Within SCAN+rVV10, Ti₄InSbN₂ in No. 187 (remark: doubtful: it includes the strain energy of another functional's geometry) is found to have a formation energy from the elements of -1.2 eV/atom.

Within rVV10, Ti₂AlC MAX phase in No. 194 is found to have a DOS within ~0.4 eV of EF of 0.420 states/eV per atom.

A neutral In vacancy in InPO4 in I41/amd (36-atom cell) was studied in PBEsol, where its total spin magnetic moment of the cell equals 3 μ_B and its largest on-site spin moment equals 0.323 μ_B.

Within MACE-MPA-0 (machine-learned potential), Zr5Se2S2 in C2/m is found to have a cell volume per atom of 21 Å^3/atom.